Computed values

Formula & Symmetry & Case & Theory & Carbon-13 contact hyperfine coupling [MHz] & ¹³C anisotropic hyperfine parameter b (A∥ = a + 2b) [MHz] & Spin density integrated over the atom's Voronoi cell [electrons] & Atomic s spin population ρ$_s$ (PAW sphere) [electrons] & Integrated p spin density inside the atomic PAW sphere [electrons] \\
\hline
C & Fd-3m & Ge on C's site next to a vacancy of C, charge +1, spin 1/2, about C2h symmetry, nucleus: C with 4 C at 1.54 to 1.56 Å, 2.46 Å from the atom with the most spin, mean of 2 alike & hybrid DFT (HSE06) & 9.73 & 2.37 & 0.016 & 0.002 & 0.012 \\